Computed values

compound  symmetry  theory  remark  total magnetic moment per atom [μB/atom]
hexagonal Bi4Rh6Sr  P-6m2, No. 187  r2SCAN  -  0.00
orthorhombic TiNF (titanium nitride fluoride)  Pbcm, No. 57  r2SCAN+rVV10  -  0.00
orthorhombic OsYH3  Cmcm, No. 63  PBEsol  -  0.00
rock-salt silver monoxide  -  r2SCAN+rVV10  -  0.00
LiWSbO6  Pbcn  r2SCAN+rVV10  -  0.00
LuSiS  P4/nmm  r2SCAN  -  0.00
monoclinic SnNaIBr2  Cc, No. 9  r2SCAN+rVV10  -  0.00
ScNb4GaSi2  C2/m  r2SCAN  -  0.00
orthorhombic W2CaO6  Pmn21, No. 31  r2SCAN  -  0.00
orthorhombic Nb4Pb2K2O13  Amm2, No. 38  r2SCAN  -  0.00
monoclinic AuAg2CsS2  C2/m, No. 12  r2SCAN+rVV10  -  0.00
monoclinic Nb2Cs2Se5S  P21, No. 4  r2SCAN+rVV10  -  0.00
Ba3Pb6As4S15  R3m  r2SCAN+rVV10  -  0.00
Zr2NH  P3m1  PBEsol  -  0.00
orthorhombic GaSnO4B  Pmn21, No. 31  r2SCAN+rVV10  -  0.00
hexagonal Sn2TaSc2B4  P-6m2, No. 187  r2SCAN  -  0.00
orthorhombic Sn2SCl2  Fdd2, No. 43  r2SCAN  -  0.00
Mg6CoGe2H6  P-3m1  r2SCAN  the magnetic order is undecided  0.06
BaSrPd  P213  r2SCAN+rVV10  -  0.00
monoclinic IrTeI  P21/m, No. 11  optB88-vdW  -  0.00
tetragonal SrKSF  P4/mmm, No. 123  optB86b-vdW  -  0.00
hexagonal Ga2Mo2C  P63/mmc, No. 194  r2SCAN  -  0.00
triclinic Ca5Tl4Cs6Cl20  P1, No. 1  r2SCAN+rVV10  -  0.00
orthorhombic K2Rb2CsF5  Immm, No. 71  r2SCAN+rVV10  -  0.00